Formula & Space group & System & Theory & Density of electronic states g(E) within roughly 0.2 eV on either side of the Fermi level [states/eV per atom] \\
\hline
TiRu4Ge3 & I4/mmm & (100) facet, t_film = 6.4 Å & DFT-r2SCAN & 0.610 \\
CoAuSn4 & P4/mmm & (101) facet, t_film = 7.4 Å & DFT-HSE06 & 0.354 \\
TaMo6 & R-3m & (0001) facet, t_film = 12.7 Å & DFT-r2SCAN & 0.894 \\
Sc3BiTe2 & - & (001) surface slab, ca. 12 Å thick, in the ordered crystal's own setting & DFT-HSE06 & 0.619 \\